Calculated properties

(010) monoclinic Cs₂BeO₂ surface [C2/m], t_film = 11.7 Å by LAK → ionization energy 3.00 eV
orthorhombic Ti₂TaSi₆ [C222] by HSE06 hybrid DFT → density of states within about 0.4 eV of the Fermi level 0.239 states/eV per atom
cubic NaAu₃TiTe₄ [P4̄3m], substitutional As impurity at the Te site, 1 in every 16 substituted by DFT (PBEsol) → computed widest gap near the Fermi level 0.555 eV, computed gap between filled and empty levels 0.000 eV
monoclinic FePSe [P2₁/c], neutral P-site vacancy, 48-atom supercell, referenced to the pure elements by SevenNet-l3i5 (machine-learned potential) → defect formation energy 0.68 eV